{"compound": "the aqueous cleavage of the Sn-O bond of Sn(OH)2F-OSn(OH)3 (a cluster model of SnO2) by HF2⁻", "system": "3 further explicit waters, etchant at 1 mol/L, a path on which the metal first binds the new group", "method": "PBE0-D3(BJ)/SMD//B3LYP-D4", "remark": "this method missed its lab check; the change with temperature is unreliable; the metal has fewer neighbors than in many solids, so may react far more easily than its film; the metal may hold too few waters; ωB97M-V's barriers on metals are below measured ones; forms with a further bridge, which can be much lower, were left out", "log10 of the Eyring rate per bond in s⁻¹ (80 °C, 1 mol/L of etchant)": 0.3}
{"compound": "the aqueous cleavage of the Sn-O bond of SnF3-OSi(OH)3 (a cluster model of a silicate of Sn) by HF", "system": "3 further explicit waters, etchant at 1 mol/L, a path on which the metal first binds the new group", "method": "LC-ωPBE-D3(BJ)/SMD//B3LYP-D4", "remark": "this method missed its lab check; the change with temperature is unreliable; the metal has fewer neighbors than in many solids, so may react far more easily than its film; the metal may hold too few waters; ωB97M-V's barriers on metals are below measured ones; forms with a further bridge, which can be much lower, were left out", "log10 of the Eyring rate per bond in s⁻¹ (80 °C, 1 mol/L of etchant)": 4.0}
{"compound": "the aqueous cleavage of the In-N bond of In(NH2)2(NH3)-NHIn(NH2)2(NH3) (a cluster model of InN) by HF with H3O⁺", "system": "3 further explicit waters, etchant at 1 mol/L, its parts already together, a path on which the metal first binds the new group", "method": "r2SCAN-D4/SMD//B3LYP-D4", "remark": "this method missed its lab check; the change with temperature is unreliable; the metal has fewer neighbors than in many solids, so may react far more easily than its film; the metal may hold too few waters; ωB97M-V's barriers on metals are below measured ones; forms with a further bridge, which can be much lower, were left out", "log10 of the Eyring rate per bond in s⁻¹ (80 °C, 1 mol/L of preassociated etchant)": 0.4}
{"compound": "Ge-H bond cleavage of cluster Ge(SiH3)3-H (SiGe model) by acid hydrolysis, H3O⁺(aq)", "system": "with 3 extra water molecules treated explicitly, 1 mol L⁻¹ etchant, direct pathway involving no adduct", "method": "LC-ωPBE-D3(BJ)/SMD//B3LYP-D4", "remark": "this method missed its lab check; the change with temperature is unreliable; ωB97M-V's barriers for Ge and SiGe are far above those from measured etch rates", "log10 of the Eyring rate per bond in s⁻¹ (80 °C, 1 mol/L of etchant)": -11.6, "log10 of the Eyring rate per bond in s⁻¹ (160 °C, 1 mol/L of etchant)": -8.6}